Calculated properties

The neutral V(As) defect (6-fold site) in potassium tantalum arsenide (K₇TaAs₄) (Pmn2₁) (24-atom cell, from the pure elements) was studied in PBEsol, where its E_form equals 3.14 eV.
The Ag(V) defect in A15 V₃Au (1 in 24) was studied in PBEsol, where its substitutional energy equals 0.90 eV.
Within HSE06, intermetallic Hf₅Ru₄Co (P4/mmm) is found to have an average DOS within approximately ±0.2 eV of the Fermi level of 0.242 states/eV per atom.
Within PBEsol, ordered In₀.₆Ga₀.₄Te₀.₆Se₀.₄ (I4/mmm) (remark: without LO-TO splitting) is found to have a highest phonon wavenumber at q = 0 (without LO–TO splitting) of 143 1/cm.